Computed values

At the r²SCAN level, Zr6CoAs2(10-10) [P-62m] (no spin) shows a work function φ of 3.78 eV. According to G0W0@r²SCAN, Mg2ZnTe3 [Cc] (start: r²SCAN) has a G0W0-corrected r2SCAN minimum direct band gap of 3.53 eV and a direct QP gap minus fundamental QP gap (G_0W_0 from r2SCAN) of 0.00 eV. According to HSE06, Nd2MgTiO6 [P21/c] (remark: without spin-orbit coupling) has a HSE06 conduction-band complexity factor of 1.1, a HSE06 conduction-band effective mass in the light-mass direction of 1.12 m₀, a maximum eigenvalue of the electron effective mass tensor at the HSE06 level of 5.85 m₀, a minimum vertical separation between the two lowest conduction bands near the CBM (HSE06) of 0.03 eV, an assured electron complexity factor (HSE06) of 1.1 and an assured conduction-band density of states effective mass at the HSE06 level of 1.76 m₀. According to r²SCAN+rVV10, CuZn2InSe4(102) [I-42m] has a γ_surf of 0.57 J/m2. According to r²SCAN, the (10-10) surface of Sr9Pb3O2 [P-3m1] has a γ_surf of 0.60 J/m2. According to r²SCAN+rVV10, BaSn2P2(100) [P42mc] (remark: perhaps lowered by a distortion) has a γ_surf of 0.63 J/m2. At the r²SCAN level, MgRh3 [Imm2] shows a formation energy from the elements of -0.27 eV atom⁻¹. At the vdW-DF-cx level, CsTlO2 [R-3m] shows an atomic volume of 18.1 Å³/atom.